Calculated properties

With ωB97M-V//ωB97X-D3(BJ), we obtain for the gas-phase ion-pair formation e⁻ + BMe(OiPr) → B(OiPr)⁺ + CH3⁻ + e⁻ (remark: not checked against measurements) a thermochemical threshold energy at 0 K of 10.86 eV.

Calculations on lithium- and zirconium-codoped wurtzite GaN, with 12.5% and 25% of cation sites occupied, respectively (fully relaxed, single Ga30Zr12Li6N48 SQS) with r²SCAN+rVV10 (remark: this method missed its lab check) yield an optical permittivity perpendicular to c of 6.03 and an optical permittivity along c of 6.28.

Calculations on a defect pair of a vacant N site and a vacant Si site in β-silicon nitride (N sublattice position coordinated by 3 Si atoms, mean separation 1.73 Å, total spin magnetization 2 μB (charge state +1), 1 μB (charge state 0)) with r2SCAN (remark: such values missed their lab check) yield an emission width at 0 K (electron capture at charge +1) of 0.50 eV.

Calculations on atomic N adsorbed on Si/Ti-terminated C54-TiSi2(131) (axes a < b < c) with r²SCAN+rVV10//rev-vdW-DF2 (remark: the same calculation in rev-vdW-DF2 missed its lab check) yield a formation energy (against NH3(g) and H2(g)) of -0.75 eV.

Calculations on the reaction O-[C5H13O2Si]* + MoO2Cl2 → O-MoOCl2(O[C5H13O2Si])* at a full inhibitor layer of trimethoxy(propyl)silane (bound by Si(nPr)(OMe)3 + H* → SiC5H13O2* + CH4O; 2.0 per nm²), less one molecule per cell, on amorphous TiO2 with 4.1 OH per 100 Å² of surface (supercell area of 1.46 nm²) with ωB97M-V//r²SCAN+rVV10 (remark: not checked against measurements; from a constrained structure, not a true saddle; one patch of a glass that a learned potential made) yield a transition-state energy (relative to the separated reactants) of -0.22 eV and an activation barrier (from the adsorbed state) of 1.08 eV.

Calculations on an O atom (bonded to 2 In and 2 Zn; 3.99 Å from the defect) at an O vacancy (charge 0; the missing O was bonded to 2 In and 1 Ga; nearest metals In at 1.7 Å, In at 1.9 Å, Ga at 2.3 Å, In at 3.3 Å and In at 3.7 Å) in amorphous phase of In-Ga-Zn-O with 3:1:2 cation stoichiometry with r2SCAN (remark: such values missed their lab check; a learned potential made the glass; it may ionize in a larger cell; the sign means little, as η is near 1) yield a quadrupole coupling C_Q of ¹⁷O of 1.99 MHz and a field-gradient asymmetry η of 0.97.

Calculations on a substitutional fluorine impurity (F_O) in amorphous In-Ga-Zn-O of composition In:Ga:Zn = 2:1:3 (O site with Ga–O = 1.89 Å and In–O = 2.09, 2.19 Å before defect formation) with HISS (remark: a learned potential made the glass; not checked against measurements; one site in one model; may include the glass's own relaxation; includes a lasting rearrangement of the glass) yield a transition level below conduction band (+1/-1) of -1.29 eV.

With r²SCAN + spin-orbit coupling, we obtain for CuHf4Si4 (No. 12) (r2SCAN-relaxed structure, b < c < a) a product ρλ of resistivity and mean free path (constant mean free path, from the conductivity's mean over directions) of 21.7 ×10⁻¹⁶ Ω m².

Calculations on a substitutional Ti impurity at a lattice site 4.6 Å beneath the (100) surface of W with rev-vdW-DF2 yield a height of Ti above the clean surface's top atoms of -4.64 Å, a displacement of Ti from the lattice site of 0.00 Å, a distance from Ti to the nearest W of 2.72 Å, a Bader charge of Ti of 1.10 e and a largest displacement of a host atom of 0.02 Å.

Calculations on an H2O impurity (one molecule, intact or as two OH) in underdense amorphous InGaZnO4 (5.24 g/cm³) (mean over sites beside voids, Fermi level at the conduction band minimum, against water vapour) with HISS (remark: a learned potential made the glass; not checked against measurements, and a related check on crystals missed; without dispersion) yield a formation energy (charge 0, as two hydroxyls) of -1.17 eV and a formation energy (charge 0, as a whole molecule) of -0.80 eV.

Calculations on layered h-AlN (constrained flat) with 12.5 cat.% Zn and charge-compensating nitrogen vacancies (4.17% of N sites) (fully relaxed, single Al42Zn6N46 SQS) with LDA (remark: not checked against measurements) yield a lattice constant a of 3.301 Å and a lattice constant c of 4.132 Å.

Calculations on B-doped wurtzite GaN with B on 2.08% of cation sites (σ = 0, Ga47BN48 SQS (one configuration), lowest path found for P reversal of 48 f.u., no constraint on the path) with r²SCAN+rVV10 (remark: not checked against measurements) yield a switching barrier of 120.1 meV per formula unit.